crystal, space group, case, theory, remark, calculated HOMO-LUMO energy gap ΔEHL [eV]
VTe2H, R3m, "neutral V vacancy, 28-atom cell", TM, "doubtful: the moment doesn't fit the electron count, so bands are partly filled on this k-mesh", 0.000